Computed values

- hexagonal close-packed Ti, under +2.4% of biaxial strain in the (0001) plane: GGA-PBE average DOS within approximately ±0.4 eV of the Fermi level 1.285 states/eV per atom
- Fe$_{5}$Ni$_{3}$ in C222, Zn$_{Fe}$ (site 3 of 4), under +2% of biaxial strain in the (001) plane ({110} on the underlying cubic axes), 20% Zn: LDA (VWN) average DOS within approximately ±0.4 eV of the Fermi level 1.060 states/eV per atom, spin polarisation near the Fermi level -40.64 %, net μ$_{spin}$ per cell 11.27 Bohr magnetons, maximum spin magnetic moment on a single atom 2.493 Bohr magnetons
- HfZrTa$_{2}$Se$_{8}$, nanosheet: r²SCAN (remark: doubtful) average DOS within approximately ±0.4 eV of the Fermi level 0.385 states/eV per atom
- W in Im-3m: GGA-PBE average DOS within approximately ±0.4 eV of the Fermi level 0.469 states/eV per atom
- Pd$_{3}$Ni$_{3}$GeSi$_{2}$ in P3, Zn$_{Si}$ (next to 3 Ni and 6 Pd), 1 in 6: GGA-PBE average DOS within approximately ±0.4 eV of the Fermi level 0.369 states/eV per atom
- MoTa$_{2}$VO$_{8}$ in Cm: GGA-PBE average DOS within approximately ±0.4 eV of the Fermi level 0.300 states/eV per atom, spin polarisation near the Fermi level -0.39 %, maximum spin magnetic moment on a single atom 1.528 Bohr magnetons
- NbWS3Te in P3m1, neutral W vacancy, 24-atom cell: PBE+D3(BJ) average DOS within approximately ±0.4 eV of the Fermi level 0.804 states/eV per atom
- Sc$_{2}$Ta$_{2}$Al$_{3}$GaSi$_{4}$ in C2: GGA-PBE average DOS within approximately ±0.4 eV of the Fermi level 0.653 states/eV per atom, excess enthalpy over a mechanical mixture of C2 ScTaGa$_{2}$Si$_{2}$ and C2 ScTaAl$_{2}$Si$_{2}$ 0.901 meV per atom